First-principles data

Calculations on a C atom (in C5H12CuNO; bonded to 3 H and N; 2.8 Å above the adsorbate-free surface's top heavy atom) of the adsorbed product of the step O-H* + Cu(dmap)2 → O-Cu(dmap)* + Hdmap (dmap = 1-dimethylamino-2-propoxo) on α-cristobalite SiO2(101) with 4.9 single silanols per nm² (coverage 0.61 per nm²) with HSE06 ΔSCF on r²SCAN+rVV10 geometries (remark: not checked against measurements; the product may have lower forms) yield a carbon 1s core-electron binding energy shift (ΔCEBE) from C bonded to 4 H in gaseous CH4 of 1.45 eV.